## Hf₃CrCo₈ in R3m, No. 160
r2SCAN results
average Bader charge of Hf: 1.46 e
average Bader charge of Cr: 0.49 e
average Bader charge of Co: -0.61 e

## Ba3Pd2Sb4 in C2/m
r2SCAN+rVV10 results
V/N: 30.2 A^3/atom

## C₂₀H₁₂FeN₈Pd in P-1, No. 2
r2SCAN+rVV10 shifted to the HSE06 gap results
direct optical absorption onset E_onset at 1 μm⁻¹: 2.95 eV
computed absorption threshold measured from the band-gap energy: 0.07 eV
direct optical absorption onset E_onset at 10 μm⁻¹: 3.07 eV
α_dir(589 nm): 0.00 per μm
maximum theoretical PV efficiency for a 0.5-micrometer-thick absorber (direct absorption only): 5.1 %

## CsPb₂PuBr₈ in P2/m, No. 10
r2SCAN+rVV10 results
E_above_hull: 97 meV/atom
crystal binding energy relative to isolated atoms: 3.33 eV atom⁻¹
ρ: 5.16 g/cc
formation energy E_f calculated with spin–orbit coupling (SOC): -1.390 eV atom⁻¹

## Ba₂Cu₂Cd₂S₅ in C2/m, No. 12
r2SCAN results
C11: 71.8 GPa
C12: 39.6 GPa
C13: 28.8 GPa
C22: 121 GPa
C23: 28.3 GPa
C33: 73.5 GPa

## Y₂Cu₄AuGa₃ in P-4m2, No. 115
r2SCAN results
reflectivity for light of wavelength 450 nm: 37 %
reflectivity for light of wavelength 550 nm: 62 %
reflectivity for light of wavelength 633 nm: 77 %
reflectivity for light of wavelength 650 nm: 78 %

## elemental selenium in Cc, No. 9
r2SCAN+rVV10 results
bulk modulus K: 8 GPa
expt.: Se (phase not stated): bulk modulus = 9.1 GPa (298 K, isothermal)

## Ga2Si2O7 in P21/c
r2SCAN results
CBM effective mass: 0.41 m₀